First-principles data

Within scalar-relativistic MP2, an isolated neutral S–Pt atom pair (lowest electronic state found, relative to the separate atoms) (remark: not checked against measurements; lacks spin-orbit coupling, which matters here) is found to have an interaction energy (1 Å apart) of 127.1 eV, an interaction energy (1.1 Å apart) of 76.30 eV, an interaction energy (1.2 Å apart) of 45.31 eV, an interaction energy (1.3 Å apart) of 25.93 eV, an interaction energy (1.4 Å apart) of 13.63 eV and an interaction energy (1.5 Å apart) of 5.836 eV. An O atom (bonded to 2 Ga and 1 Zn; 3.09 Å from the defect) at an O vacancy holding one H (charge +1; as H on metal; the missing O was bonded to 1 In, 1 Ga and 1 Zn; nearest metals Ga at 1.8 Å, Zn at 1.9 Å, In at 2.2 Å, Zn at 3.2 Å and Ga at 3.2 Å) in a-InGaZnO<sub>4</sub> (cooling rate 270 K/ps) was studied in r2SCAN (remark: such values missed their lab check; a learned potential made the glass), where its quadrupole coupling C_Q of ¹⁷O equals 3.85 MHz and its field-gradient asymmetry η equals 0.65. Within ωB97X-D3(BJ), the activated complex in the gas-phase addition reaction between MoO<sub>2</sub>I<sub>2</sub> and HI that gives MoO(OH)I<sub>3</sub> (singlet path) is found to have a magnitude of the imaginary frequency of 1181 cm-1 and a total Hirshfeld charge on the first reactant's atoms of 0.15 e. Within HSE06, yttrium incorporated on the silicon sublattice in low quartz (SiO<sub>2</sub>) (charge +1, spin 1, about C1 symmetry, nucleus: O with 1 Si at 1.59 Å and 1 Y at 2.06 Å, 2.59 Å from the atom with the most spin) (remark: a lower, rearranged state exists) is found to have an isotropic ¹⁷O hyperfine coupling a of -18.7 MHz, an axial ¹⁷O hyperfine coupling b (A∥ = a + 2b) of -4.16 MHz, a quadrupole coupling eQVzz/h of ¹⁷O of -2.60 MHz, a field-gradient asymmetry η of 0.33, a net spin on the atom (in its Voronoi cell) of 0.051 electrons and a net s spin on the atom (in its PAW sphere) of 0.005 electrons. Rh(PF<sub>3</sub>)* → Rh* + PF<sub>3</sub>* on the Rh(111) surface was studied in rev-vdW-DF2 (remark: this method puts whole depositions too far uphill), where its reaction energy (each species adsorbed separately) equals -0.08 eV. Within rev-vdW-DF2, an adlayer of SiF on Si-terminated NbSi2(10-12) (1.53 nm² cell) (remark: the surface itself rearranges; at best metastable in rev-vdW-DF2) is found to have a work function (11.7 per nm²) of 6.46 eV, a mean Bader charge per adsorbate (11.7 per nm²) of -0.06 e, a work function (13.0 per nm²) of 6.37 eV and a mean Bader charge per adsorbate (13.0 per nm²) of -0.07 e. the gas-phase reaction RuHF2 → RuF + HF was studied in transition-state theory on CCSD(T)//PBE0-D3(BJ) (remark: not checked against measurements; the saddle lies below the separated products; spin-orbit coupling is treated only roughly), where its log10 of the high-pressure rate constant in s⁻¹ (200 °C) equals -5.5, its log10 of the high-pressure rate constant in s⁻¹ (300 °C) equals -1.7 and its log10 of the high-pressure rate constant in s⁻¹ (400 °C) equals 0.9. the polar dissociation of an isolated BH<sub>2</sub>(PH<sub>3</sub>) molecule to BH<sub>2</sub>⁻ and PH<sub>3</sub>⁺ by electron impact was studied in B2GP-PLYP-D3(BJ)//ωB97X-D3(BJ) (remark: not checked against measurements; a ground state's spin is unsure), where its thermochemical threshold energy at 0 K equals 11.01 eV. MoO<sub>2</sub>Cl<sub>2</sub>* + Al* → MoO<sub>2</sub>Cl* + AlCl* on Mo(110) was studied in optB88-vdW//rev-vdW-DF2 (remark: this method puts whole depositions too far uphill), where its reaction energy (each species adsorbed separately) equals -0.10 eV. Within transition-state theory on r2SCAN+rVV10, the reaction O-H* + MoO2Cl2 → O-MoO2Cl* + HCl at a full inhibitor layer of acetylacetone (enol) (bound by Hacac + OH* → C5H7O2* + H2O; 2.0 per nm²), less one molecule per cell, on amorphous TiO2 with 4.1 OH per nm² (1.46 nm² cell, gas at 10 Pa) (remark: not checked against measurements; from a constrained structure, not a true saddle; one patch of a glass that a learned potential made; with estimated vibrations) is found to have a log10 of the net rate per site in s⁻¹, ignoring competing reactions (250 °C) of 3.2, a log10 of the net rate per site in s⁻¹, ignoring competing reactions (400 °C) of 2.3 and a log10 of the net rate per site in s⁻¹, ignoring competing reactions (550 °C) of 1.8. Within ωB97X-D3(BJ), the transition state of the gas-phase reaction Hf(CH3O)3Cp + Si(NH2)4 → Hf(CH3O)3(NH2) + Si(NH2)3(cyclo[CHCHCHCHCH]) (singlet path, step 1 of 2; second reactant: a molecular model of an amino group; surface modeled: silicon nitride) (remark: another of the model's groups binds in the highest saddle, which may lie too low) is found to have a magnitude of the imaginary frequency of 174 cm-1, a Hf-N distance (additional bond between the two reactants) of 2.39 Å, a Hf-N Mayer bond order (additional bond between the two reactants) of 0.39, a C-Si distance (additional bond between the two reactants) of 2.66 Å, a C-Si Mayer bond order (additional bond between the two reactants) of 0.21 and a total Hirshfeld charge on the first reactant's atoms of -0.18 e. an isolated neutral Ti–Cs atom pair (lowest electronic state found, positive if the Cs end is positive) was studied in scalar-relativistic r2SCAN, where its dipole moment (2.2 Å apart) equals 4.87 D, its dipole moment (2.4 Å apart) equals 6.21 D, its dipole moment (2.6 Å apart) equals 6.83 D and its dipole moment (2.8 Å apart) equals 7.17 D. The reaction Hf-O + HF → Hf-F + H-O of one molecule with one Hf-O bond in HfAl<sub>2</sub>O<sub>5</sub> (amorphous) (at one 2.07 Å bond picked for a low product, with the attacked Hf bonded to 7 O, and the leaving O to 2 Al and 1 Hf at angles of 103° and 104° to the bond) was studied in r2SCAN+rVV10 (remark: a learned potential made the glass; other bonds change too; the molecule splits at another bond first; the attacked bond doesn't fully break), where its zero-point correction to the reaction energy (from the free gas and the empty glass) equals 0.11 eV. Within r2SCAN+rVV10//rev-vdW-DF2, CH3C(CH)CHC(CH2)CH3 adsorbed on Ru(10-15) (remark: the same calculation in rev-vdW-DF2 missed its lab check) is found to have a formation energy (against CH4(g) and H2(g)) of 4.60 eV. Within r2SCAN+rVV10, SiMe3(NMe2) adsorbed on 4H-SiC(0001), with one H on each top Si atom (coverage 1.02 per nm², intact) is found to have a shortest nonbonded distance from adsorbate N to surface H of 2.72 Å. Within r2SCAN+rVV10, near-interface V_O, monoclinic HfO<sub>2</sub>(001) on amorphous SiO<sub>2</sub> (2.2 Å into the amorphous SiO2 from interface 1, total charge 0, reaction: Si-Si + H2 → Si-H + H-Si) (remark: one path at one site in one model; an end point may not be fully relaxed; may include a change elsewhere in the stack; the path dips below its end; not checked against measurements) is found to have a reaction energy (final less initial state) of -0.58 eV. gaseous AlHFCl (name: chlorofluorohydridoaluminium) was studied in binary-encounter-Bethe (BEB) theory on Hartree-Fock orbitals with an ωB97M-V threshold (remark: not checked against measurements), where its electron-impact ionization rate coefficient (Maxwellian electrons, kT = 2 eV) equals 7.3e-17 m³/s, its electron-impact ionization rate coefficient (Maxwellian electrons, kT = 3 eV) equals 8.4e-16 m³/s, its electron-impact ionization rate coefficient (Maxwellian electrons, kT = 5 eV) equals 7e-15 m³/s and its electron-impact ionization rate coefficient (Maxwellian electrons, kT = 10 eV) equals 4.2e-14 m³/s. Within ωB97X-D3(BJ), OsO<sub>4</sub> + CO → OsO<sub>3</sub> + CO<sub>2</sub> (O transfer, gas phase) (remark: spin-contaminated) is found to have an activation entropy at 298 K and 1 bar (from separated reactants, singlet path) of -122.1 J/(mol K) and a zero-point contribution to the activation enthalpy (from separated reactants, singlet path) of 0.4 kJ/mol. Within BEEF-vdW on rescaled rev-vdW-DF2 geometries, substitutional P at a site 3.1 Å below the W(100) surface (remark: the same calculation in rev-vdW-DF2 missed its lab check on pure metals) is found to have a substitution energy (P taken from gaseous PH3 minus 3/2 H2, W returned to solid W) of 1.09 eV and a segregation energy (from the like site 4.6 Å deep, negative if this site is favored) of -0.60 eV. One Kr atom in amorphous ZrO2 (at one cell's lowest site, centred 2.2 Å from the nearest atom of the undisturbed glass, closest contact Kr to O 2.64 Å) was studied in rev-vdW-DF2 on r2SCAN+rVV10 geometries (remark: not checked against measurements; a learned potential made the glass), where its solution energy (from the free gas, negative if bound) equals 1.85 eV. Within harmonic transition-state theory on r2SCAN+rVV10//rev-vdW-DF2, SiHI(ads) → SiI(ads) + H(ads) on Si-terminated C54-phase TiSi<sub>2</sub>(111) (remark: the same calculation in rev-vdW-DF2 missed its lab check on barriers) is found to have a log10 of the forward rate constant in s⁻¹ (200 °C) of 7.9, a log10 of the forward rate constant in s⁻¹ (300 °C) of 8.8, a log10 of the forward rate constant in s⁻¹ (400 °C) of 9.4 and a log10 of the backward rate constant in s⁻¹ (300 °C, per site at unit coverages) of 9.5. Within scalar-relativistic r2SCAN, an isolated neutral Rh–Te atom pair (lowest electronic state found, the interaction energy over the bare nuclei's repulsion) (remark: not checked against measurements) is found to have a screening function (0.35 Å apart) of 0.0922, a screening function (0.4 Å apart) of 0.0727, a screening function (0.45 Å apart) of 0.0592, a screening function (0.5 Å apart) of 0.0489, a screening function (0.6 Å apart) of 0.0335 and a screening function (0.7 Å apart) of 0.0225. Fe (single atom) / free-standing pristine 1L 1H-MoS<sub>2</sub> (at the transition state for passing through) was studied in r2SCAN+rVV10, where its distance from the sheet's mid-plane equals 0.00 Å, its Bader charge of Fe equals 0.56 e, its Hirshfeld moment of Fe equals 1.72 μB, its net spin moment equals 2 μB, its shortest Fe-Mo distance equals 2.23 Å and its shortest Fe-S distance equals 2.37 Å. Within RPBE on r2SCAN geometries, Mn migration by the vacancy mechanism in WC (P-6m2) (on C's site, paired with a vacancy of C) (remark: not checked against measurements; activation energies built on it missed their lab check) is found to have a migration barrier (within the (001) plane) of 3.17 eV and a upper bound on the migration barrier (in all three dimensions) of 4.81 eV.